Calculated properties

## amorphous GaZnO_x (Ga/Zn = 5/1), O atom (bonded to 2 Ga and 1 Zn; 2.92 Å from the defect) at an O vacancy holding one H (charge +1; as H on metal; the missing O was bonded to 3 Ga; nearest metals Ga at 1.7 Å, Ga at 2.7 Å, Ga at 2.8 Å, Ga at 3.1 Å and Ga at 3.4 Å)
r2SCAN results
remark: such values missed their lab check; a learned potential made the glass; the sign means little, as η is near 1
oxygen-17 quadrupolar coupling C_Q: 5.45 MHz
asymmetry η$_{Q}$ of the quadrupole coupling tensor: 0.95

## amorphous GaZnO_x (Ga/Zn = 1/2), O atom (bonded to 4 Zn; 2.76 Å from the defect) at an O vacancy (charge +2; the missing O was bonded to 1 Ga and 3 Zn; nearest metals Zn at 2.3 Å, Zn at 2.8 Å, Zn at 3.3 Å, Zn at 3.3 Å and Zn at 3.6 Å)
HSE06 on r2SCAN geometries results
remark: such values missed their lab check; a learned potential made the glass; includes a lasting rearrangement of the glass
oxygen-17 quadrupolar coupling C_Q: 2.19 MHz

## amorphous In-Zn oxide (In:Zn = 2:1), O atom (bonded to 4 In; 3.59 Å from the defect) at interstitial H (charge -1; as H on metal; nearest metals Zn at 1.7 Å, In at 2.1 Å, In at 2.2 Å, In at 3.0 Å and In at 3.0 Å)
LAK on r2SCAN geometries results
remark: such values missed their lab check; a learned potential made the glass; usually not the lowest form at this charge
oxygen-17 quadrupolar coupling C_Q: -2.59 MHz

## a-InGaZnO (In:Ga:Zn = 3:2:1), O atom (bonded to 3 Ga at 1.88 to 1.96 Å), defect-free, quenched sample 6
LAK on r2SCAN geometries results
remark: such values missed their lab check; a learned potential made the glass
oxygen-17 quadrupolar coupling C_Q: 5.83 MHz

## amorphous InGaO_x (In/Ga = 1/1), O atom (bonded to 2 In and 1 Ga at 1.86 to 2.18 Å), defect-free, quenched sample 7
LAK on r2SCAN geometries results
remark: such values missed their lab check; a learned potential made the glass
oxygen-17 quadrupolar coupling C_Q: 4.61 MHz

## amorphous Ga-Zn oxide (Ga:Zn = 1:5), O atom (bonded to 1 Ga and 3 Zn; 3.38 Å from the defect) at an O vacancy (charge 0; the missing O was bonded to 1 Ga and 3 Zn; nearest metals Ga at 1.5 Å, Zn at 1.6 Å, Zn at 2.7 Å, Zn at 2.8 Å and Zn at 3.1 Å)
HSE06 on r2SCAN geometries results
remark: such values missed their lab check; a learned potential made the glass; the sign means little, as η is near 1
oxygen-17 quadrupolar coupling C_Q: 4.31 MHz

## amorphous GaZnO_x (Ga/Zn = 2/1), O atom (bonded to 2 Ga and 2 Zn; 2.54 Å from the defect) at an O vacancy (charge 0; the missing O was bonded to 2 Ga and 1 Zn; nearest metals Ga at 1.7 Å, Zn at 1.7 Å, Ga at 2.4 Å, Ga at 3.2 Å and Ga at 3.5 Å)
r2SCAN results
remark: such values missed their lab check; a learned potential made the glass
oxygen-17 quadrupolar coupling C_Q: 2.98 MHz
asymmetry η$_{Q}$ of the quadrupole coupling tensor: 0.62

## amorphous GaZnO_x (Ga/Zn = 1/1), O atom (bonded to 2 Ga and 1 Zn; 3.58 Å from the defect) at an O vacancy with one H 2.4 Å away (charge -1; as H on metal; the missing O was bonded to 1 Ga and 2 Zn; the metals nearest to the vacant site are Ga at 1.4 Å, Zn at 1.6 Å, Zn at 1.7 Å, Ga at 3.3 Å and Ga at 3.4 Å)
r2SCAN results
remark: such values missed their lab check; a learned potential made the glass; metals trap two of the electrons
oxygen-17 quadrupolar coupling C_Q: 4.28 MHz
asymmetry η$_{Q}$ of the quadrupole coupling tensor: 0.37